{"formula": "a-InGaZnO₄ (cooling rate 270 K/ps)", "case": "In atom (bonded to 6 O; 3.22 Å from the defect) at interstitial H (charge -1; as a hydroxyl; nearest metals Ga at 2.4 Å, In at 2.6 Å, In at 2.6 Å, Zn at 3.0 Å and Ga at 3.2 Å)", "xc": "LAK on r2SCAN geometries", "remark": "such values missed their lab check, which had only other elements; a learned potential made the glass; it may ionize in a larger cell; metals trap two of the electrons, and in HSE06 such forms are almost never as stable as charge +1; includes a lasting rearrangement of the glass", "quadrupole coupling C_Q of ¹¹⁵In [MHz]": 138}